Within r2SCAN, WMoO6 (space group #35) (uniaxial strain ε = -3% along [001]) is found to have a maximum distance from Mo to its first-shell neighbors of 1.766 angstrom and a mean transverse strain ε_trans of 1.347 %.

W4MoN5 (space group Amm2) (-1% uniaxial strain along [010]) was studied in PBE, where its maximum distance from Mo to its first-shell neighbors equals 2.241 angstrom and its mean transverse strain ε_trans equals 0.233 %.

Within PBE+D3(BJ), WMoS2Se2 (space group #6) (biaxial ε∥ = +3%, (001) plane) is found to have a maximum distance from Mo to its first-shell neighbors of 2.544 angstrom and a lattice strain perpendicular to the (001) planes of -1.636 %.

Within r²SCAN+D3(BJ), W2Mo2Se3Te5 (space group #6) (biaxial ε∥ = -1.5%, (001) plane) is found to have a maximum distance from Mo to its first-shell neighbors of 2.819 angstrom and a lattice strain perpendicular to the (001) planes of 1.604 %.